Calculated properties

Within transition-state theory on RPBE with PBEsol's prefactor, a single Ti adatom at a close-packed step on vicinal V(110) (remark: the same calculation in r2SCAN+rVV10 missed its lab check on barriers) is found to have a rate per path of descending the step by a hop (25 °C) of 3.6e-07 s⁻¹, a rate per path of descending the step by a hop (100 °C) of 0.0023 s⁻¹, a rate per path of descending the step by a hop (250 °C) of 51 s⁻¹ and a rate per path of descending the step by a hop (400 °C) of 13000 s⁻¹.

a single zirconium adatom at an A-type step, with its square microfacet, on Al(111) was studied in transition-state theory on PBEsol with r²SCAN+rVV10's prefactor (remark: the same calculation in r2SCAN+rVV10 missed its lab check on barriers; the adatom is metastable, as it's lower once it enters or rearranges the surface), where its rate per path of descending the step by a hop (25 °C) equals 4.4e-11 s⁻¹, its rate per path of descending the step by a hop (100 °C) equals 1.6e-06 s⁻¹, its rate per path of descending the step by a hop (250 °C) equals 0.24 s⁻¹ and its rate per path of descending the step by a hop (400 °C) equals 180 s⁻¹.

Within transition-state theory on r²SCAN+rVV10, a single Mg adatom at a B step (with a triangular microfacet) of Ag(111) (remark: this method missed its lab check on barriers) is found to have a rate per path of descending the step by a hop (25 °C) of 7.8e+06 s⁻¹, a rate per path of descending the step by a hop (100 °C) of 1e+08 s⁻¹, a rate per path of descending the step by a hop (250 °C) of 1.9e+09 s⁻¹ and a rate per path of descending the step by a hop (400 °C) of 9.5e+09 s⁻¹.

a single iron adatom at an A-type step, with its square microfacet, on Ni(111) was studied in transition-state theory on r²SCAN+rVV10 with RPBE's prefactor (remark: this method missed its lab check on barriers), where its rate per path of descending the step by a hop (25 °C) equals 2.6 s⁻¹, its rate per path of descending the step by a hop (100 °C) equals 640 s⁻¹, its rate per path of descending the step by a hop (250 °C) equals 340000 s⁻¹ and its rate per path of descending the step by a hop (400 °C) equals 1.1e+07 s⁻¹.

a single antimony adatom at an A-type step, with its square microfacet, on Pd(111) was studied in transition-state theory on PBEsol (remark: the same calculation in r2SCAN+rVV10 missed its lab check on barriers), where its rate per path of descending the step by a hop (25 °C) equals 0.0054 s⁻¹, its rate per path of descending the step by a hop (100 °C) equals 4.7 s⁻¹, its rate per path of descending the step by a hop (250 °C) equals 11000 s⁻¹ and its rate per path of descending the step by a hop (400 °C) equals 760000 s⁻¹.

Within transition-state theory on r²SCAN+rVV10 with PBEsol's prefactor, a single Ru adatom at a close-packed step on vicinal Nb(110) (remark: this method missed its lab check on barriers; the adatom is metastable, as it's lower once it enters or rearranges the surface; the program warned about an electronic state; the slab's magnetism may be an artefact) is found to have a rate per path of descending the step by a hop (25 °C) of 5.5e-15 s⁻¹, a rate per path of descending the step by a hop (100 °C) of 1.1e-09 s⁻¹, a rate per path of descending the step by a hop (250 °C) of 0.0013 s⁻¹ and a rate per path of descending the step by a hop (400 °C) of 2.9 s⁻¹.

Within transition-state theory on RPBE with PBEsol's prefactor, a lone Pd adatom on stepped Ru(0001) at the B step (triangular microfacet) (remark: the same calculation in r2SCAN+rVV10 missed its lab check on barriers) is found to have a rate per path of descending the step by a hop (25 °C) of 16000 s⁻¹, a rate per path of descending the step by a hop (100 °C) of 640000 s⁻¹, a rate per path of descending the step by a hop (250 °C) of 4.2e+07 s⁻¹ and a rate per path of descending the step by a hop (400 °C) of 4.3e+08 s⁻¹.